DFT results

Within HSE06, interstitial H in amorphous In-Zn oxide (In:Zn = 1:3) (mean over sites) (remark: a learned potential made the glass; probably too shallow; leaves out levels buried in the valence band, so may be too shallow; some of its traps are shallow in r2SCAN, and may ionise in a larger cell) is found to have a filled Kohn-Sham level of H relative to the conduction band minimum (charge -1) of -1.57 eV.
A Zn atom (bonded to 5 O at 2.04 to 2.46 Å) in indium zinc oxide (amorphous, 5 In per 1 Zn) (quenched, defect-free, sample ID 2) was studied in LAK on r2SCAN geometries (remark: such values missed their lab check; a learned potential made the glass), where its quadrupole coupling C_Q of ⁶⁷Zn equals 19.7 MHz.